Calculated properties

With HSE06, we obtain for As$_2$In$_7$Sb$_5$ in R3m, #160 (+0.75% axial strain in the [11$\bar{2}$0] direction) a strain energy E$_s$ of 0.416 meV atom⁻¹ and a σ (uniaxial, tension positive) of 0.528 GPa.
With r2SCAN+SOC, we obtain for F$_5$InSn in Immm, #71 (biaxially strained by +1.5% in the (001) plane) a strain energy E$_s$ of 2.741 meV atom⁻¹ and an average in-plane stress (σ$_{xx}$ + σ$_{yy}$)/2 (tensile > 0) of 1.363 GPa.
With PET-OMAD-S (machine-learned potential), we obtain for Cu$_3$Sc$_3$Se$_8$Si in P$\bar{4}$, #81 (biaxially strained by -3.6% in the (001) plane) a strain energy E$_s$ of 4.263 meV atom⁻¹ and an average in-plane stress (σ$_{xx}$ + σ$_{yy}$)/2 (tensile > 0) of -0.770 GPa.
Calculations on Mg2ZnAs2 in P3m1 (-1.5% biaxial strain in the (0001) plane) with r²SCAN yield a strain energy E$_s$ of 4.542 meV atom⁻¹ and an average in-plane stress (σ$_{xx}$ + σ$_{yy}$)/2 (tensile > 0) of -2.466 GPa.
With LDA, we obtain for CdPb$_3$S$_2$Se$_2$ in R3m, #160 (sheared by +3.6% between the [11$\bar{2}$0] and [1$\bar{1}$00] axes) a strain energy E$_s$ of 2.755 meV atom⁻¹ and a shear stress of 1.002 GPa.
With LDA, we obtain for GaO in Imm2, #44 (+0.5% axial strain in the [010] direction) a strain energy E$_s$ of 0.112 meV atom⁻¹ and a σ (uniaxial, tension positive) of 0.415 GPa.
With PBEsol, we obtain for Al$_2$As$_3$Ga$_2$Sb in Cmm2, #35 (uniaxially strained by +3% along [010], zero transverse strain) a strain energy E$_s$ of 7.805 meV atom⁻¹ and a σ (uniaxial, tension positive) of 3.350 GPa.
Calculations on InIrMgZr in F$\bar{4}$3m, #216 (-1.5% axial strain in the [110] direction) with PBEsol yield a strain energy E$_s$ of 1.639 meV atom⁻¹ and a σ (uniaxial, tension positive) of -1.955 GPa.
With r²SCAN, we obtain for InN in F$\bar{4}$3m, #216 (biaxially strained by +1.2% in the (001) plane) a strain energy E$_s$ of 1.709 meV atom⁻¹ and an average in-plane stress (σ$_{xx}$ + σ$_{yy}$)/2 (tensile > 0) of 1.543 GPa.
With SevenNet-0 (machine-learned potential), we obtain for delafossite CuO$_2$Sc in R$\bar{3}$m, #166 (-2.4% axial strain in the [1$\bar{1}$00] direction) a strain energy E$_s$ of 3.324 meV atom⁻¹ and a σ (uniaxial, tension positive) of -3.413 GPa.
With LDA, we obtain for AlNbO4 in P2/c (-1% biaxial strain in the (100) plane) a strain energy E$_s$ of 1.367 meV atom⁻¹ and an average in-plane stress (σ$_{xx}$ + σ$_{yy}$)/2 (tensile > 0) of -1.755 GPa.
With GFN1-xTB (tight binding), we obtain for Cu (-1% axial strain in the [110] direction) a strain energy E$_s$ of 0.302 meV atom⁻¹ and a σ (uniaxial, tension positive) of -0.714 GPa.
With r²SCAN, we obtain for ordered CdS$_{0.25}$Se$_{0.75}$ in R3m, #160 (biaxially strained by -1% in the (0001) plane) a strain energy E$_s$ of 1.553 meV atom⁻¹ and an average in-plane stress (σ$_{xx}$ + σ$_{yy}$)/2 (tensile > 0) of -0.893 GPa.
Calculations on CdS$_2$Te$_3$Zn$_4$ in R3m, #160 (under biaxial strain of +1.6% in the (10$\bar{1}$0) plane, other dimensions fixed) with PBEsol yield a strain energy E$_s$ of 5.149 meV atom⁻¹ and an average in-plane stress (σ$_{xx}$ + σ$_{yy}$)/2 (tensile > 0) of 1.954 GPa.
With LDA, we obtain for Ge$_5$S$_5$SnTe in P3m1, #156 (biaxially strained by -2.4% in the (0001) plane) a strain energy E$_s$ of 3.221 meV atom⁻¹ and an average in-plane stress (σ$_{xx}$ + σ$_{yy}$)/2 (tensile > 0) of -1.065 GPa.
Calculations on wurtzite-derived N$_3$PZn$_2$ (biaxially strained by +2% in the (010) plane) with r²SCAN yield a strain energy E$_s$ of 9.497 meV atom⁻¹ and an average in-plane stress (σ$_{xx}$ + σ$_{yy}$)/2 (tensile > 0) of 7.156 GPa.
With r²SCAN, we obtain for Mg2HgZn2Se5 in R3m (+3% uniaxial strain along [11-20]) a strain energy E$_s$ of 3.752 meV atom⁻¹ and a σ (uniaxial, tension positive) of 1.558 GPa.
With WC, we obtain for AlBGa$_2$P$_4$ in P3m1, #156 (biaxially strained by +3% in the (10$\bar{1}$0) plane) a strain energy E$_s$ of 20.67 meV atom⁻¹ and an average in-plane stress (σ$_{xx}$ + σ$_{yy}$)/2 (tensile > 0) of 5.855 GPa.
With PBEsol, we obtain for Ba3V2O8 in R-3m (+1.5% uniaxial strain along [1-100]) a strain energy E$_s$ of 0.825 meV atom⁻¹ and a σ (uniaxial, tension positive) of 1.133 GPa.
Calculations on AlGaN$_3$Sc in Imm2, #44 (biaxially strained by -2% in the (001) plane) with MACE-MPA-0 (machine-learned potential) yield a strain energy E$_s$ of 12.09 meV atom⁻¹ and an average in-plane stress (σ$_{xx}$ + σ$_{yy}$)/2 (tensile > 0) of -9.911 GPa.
Calculations on As$_2$Cd$_2$PSbSi$_2$ in C2, #5 (+2% axial strain in the [010] direction) with PET-MAD-S 1.6 (machine-learned potential) yield a strain energy E$_s$ of 1.749 meV atom⁻¹ and a σ (uniaxial, tension positive) of 1.183 GPa.
With PBEsol, we obtain for C$_2$SiZr in P6$_3$mc, #186 (biaxially strained by -1.5% in the (0001) plane) a strain energy E$_s$ of 6.529 meV atom⁻¹ and an average in-plane stress (σ$_{xx}$ + σ$_{yy}$)/2 (tensile > 0) of -5.271 GPa.
Calculations on Pb$_4$SSe$_2$Te in P2/m, #10 (under biaxial strain of +1.6% in the (001) plane, other dimensions fixed) with GFN1-xTB (tight binding) yield a strain energy E$_s$ of 8.665 meV atom⁻¹ and an average in-plane stress (σ$_{xx}$ + σ$_{yy}$)/2 (tensile > 0) of 3.210 GPa.
Calculations on AsI$_6$Li$_2$Tl in R$\bar{3}$, #148 (+2% axial strain in the [0001] direction) with PBEsol yield a strain energy E$_s$ of 0.581 meV atom⁻¹ and a σ (uniaxial, tension positive) of 0.261 GPa.